Within hybrid DFT (HSE06), reidite (ZrSiO4) is found to have a calculated lowest direct bandgap of 6.142 eV.

Within DD-RSH-CAM, BCl (space group P42/nmc) (at 1 GPa) is found to have a calculated lowest direct bandgap of 5.915 eV.